Formula, Symmetry, Case, Functional, Remark, Result
gaseous Mo(EtCp)(CO)⁻, -, "triplet, anion of: carbonyl(ethylcyclopentadienyl)molybdenum", r²SCAN-D4//ωB97X-D3(BJ), "the singlet is spin-contaminated, so the true gap may differ much; a ground state's spin is unsure", electronic energy of the singlet state with respect to the triplet state 0.03 eV
surface-fluorinated monoclinic HfO₂(1̄11) (F areal density 18.3 nm⁻²), -, "one impact of a neutral 25 eV Ar atom, incident along the normal, aimed at a point 0.1 Å from the highest atom, which is F, on a line that passes 0.08 Å from F 1.8 Å above the top and 0.69 Å from Hf at the top, slab at 0 K, at the moment of the greatest force on the projectile", RPBE on r²SCAN geometries, "not checked against measurements; one trajectory, not a mean", potential energy V (zero for the slab at rest with the projectile far away) 12.51 eV
the reaction Ni(acac)2* → Ni(CH3C(O)CC(CH3)O)(acac)* + H* on Al/Ni-terminated NiAl(110), -, acac: acetylacetonate, rev-vdW-DF2, this method missed its lab check; a much lower path may exist, "activation energy from the adsorbed reactant 1.79 eV; Ea,app (from the gas-phase reactant) 0.02 eV"
GaEt3 adsorbed on bare TiN(100), -, molecularly adsorbed at 0.86 per nm², vdW-DF2, the same calculation in r2SCAN+rVV10 missed its lab check, binding energy to the surface (negative if bound) -0.92 eV
HfO2/SiO2 on Si(001), -, O atom (bonded to 1 Si at 1.66 Å and 1 P at 1.66 Å with an angle of 148°; bonded to the added P; 0.1 Å into the Si from the Si/SiO2 interface at the channel's upper face) at a Si dangling bond (backed by two Si and one O) with P in place of the Si (charge 0; 0.5 Å into the Si from the Si/SiO2 interface at the channel's upper face) in a stack, HSE06 ΔSCF, atoms' shifts narrowly missed their lab check; one small model of the interface, O 1s core-level shift relative to the same atom in the defect-free structure 0.11 eV
Nb (niobium metal), Im3̄m, "suspended (100)-oriented film, 2.99 nm in thickness,, 18-atomic-layer film with current flowing along [001] at 300 K", RPBE on rescaled r²SCAN geometries, not checked against measurements, ballistic electrical conductance per unit transverse length 54.5 G₀/nm; ballistic conductance normalised to cross-sectional area 1.40 ×10¹⁵ S/m²; area-normalized ballistic conductance relative to bulk 0.741; σ/σ_bulk (same constant τ) 0.622
gaseous SnMe3(OSiH3), -, name: trimethyl(siloxo)tin, binary-encounter-Bethe (BEB) theory on Hartree-Fock orbitals with an ωB97M-V threshold, not checked against measurements, "σ_ion (total, electron impact, 70 eV) 17.6 Å²; σ_ion (total, electron impact, 100 eV) 17.0 Å²; σ_ion (total, electron impact, 200 eV) 13.3 Å²; σ_ion (total, electron impact, 500 eV) 7.69 Å²; σ_ion (total, electron impact, 1000 eV) 4.63 Å²"
single Y atom on free-standing monolayer 1H-TaS₂ with one S of the top layer substituted by O, -, adsorbed from below, rev-vdW-DF2, the same calculation in r2SCAN+rVV10 missed its lab check, z coordinate relative to the sheet's mid-plane -2.89 Å